DFT results

L10 FePt (space group P4/mmm), (100) surface, ending in Pt over Fe by r²SCAN -> work function Φ 4.6 eV
V6O13 (space group Fmmm), (013) surface, ending in half a plane of O over O and O by r²SCAN -> work function Φ 5.5 eV
Sc<sub>6</sub>SiS<sub>5</sub> (space group C2/m), (1 3 1) face, terminated by Sc<sub>6</sub>SiS<sub>5</sub> over Sc<sub>6</sub>SiS<sub>5</sub> by r²SCAN -> work function Φ 3.0 eV
Pt<sub>2</sub>ZrMg (space group Fm-3m), (1 0 0) face, terminated by 2 Pt over MgZr by r²SCAN -> work function Φ 5.0 eV
SnCdCu<sub>2</sub>TeSe<sub>3</sub> (space group Cm), (2 0 -1) face, terminated by Sn over CdSe<sub>2</sub> by r2SCAN+rVV10 -> work function Φ 5.1 eV
Ta<sub>2</sub>B (ditantalum boride) (space group I4/mcm), (1 1 0) face, terminated by Ta over 2 B by r²SCAN -> work function Φ 3.2 eV
CoDyC (space group P4<sub>2</sub>/mmc), (1 0 0) face, terminated by Dy<sub>2</sub>C over Co<sub>2</sub>C by r²SCAN -> work function Φ 3.4 eV
Ni<sub>2</sub>La<sub>2</sub>GeSi (space group P-6m2), (10-10) face, terminated by NiGe over NiSi by r²SCAN -> work function Φ 4.6 eV
Pt<sub>2</sub>Ge<sub>3</sub> (space group Pnma), (1 0 0) face, terminated by half a layer of Pt over Ge, Ge and Pt by r²SCAN -> work function Φ 4.6 eV
PdLaAsO (space group P4/nmm), (0 0 1) face, terminated by La over 2 O by r²SCAN -> work function Φ 3.1 eV
Bi<sub>2</sub>Ge<sub>3</sub>Te<sub>6</sub> (space group R3m), (01-18) face, terminated by Te over Bi, Te, Bi, Te, Ge and Te by r2SCAN+rVV10 -> work function Φ 4.4 eV
SrPtSi (space group P213), (111) surface, ending in Sr over Si by r²SCAN -> work function Φ 3.5 eV